First-principles data

| Formula | Space group | System | Functional | γ_surf [J m-2] |
|---|---|---|---|---|
| monoclinic SnTiCr₇Zn₂₃N₃₂ (011) | No. 8 | no spin | DFT-r2SCAN | 1.09 |
| monoclinic Sc₇ZrV₇O₃₂C (010) | No. 8 | - | DFT-r2SCAN | 0.61 |
| rhombohedral AlGaO₃ (11-20) | No. 161 | - | DFT-r2SCAN | 1.95 |
| HfN | P63/mmc | (20-21) surface | DFT-r2SCAN | 2.22 |